{"compound": "an isolated pair of neutral N and Sn atoms", "system": "lowest electronic state found, spin-unrestricted", "method": "scalar-relativistic r2SCAN", "⟨S²⟩ at 1 Å": 0.75, "⟨S²⟩ at 1.1 Å": 0.76, "⟨S²⟩ at 1.2 Å": 0.76, "⟨S²⟩ at 1.3 Å": 0.76, "⟨S²⟩ at 1.4 Å": 0.76, "⟨S²⟩ at 1.5 Å": 0.76}
{"compound": "an isolated pair of neutral Xe and Re atoms", "system": "lowest electronic state found, spin-unrestricted", "method": "scalar-relativistic r2SCAN", "⟨S²⟩ at 0.4 Å": 0.76, "⟨S²⟩ at 0.45 Å": 0.75, "⟨S²⟩ at 0.5 Å": 0.75, "⟨S²⟩ at 0.6 Å": 0.76, "⟨S²⟩ at 0.7 Å": 3.76, "⟨S²⟩ at 0.8 Å": 0.76}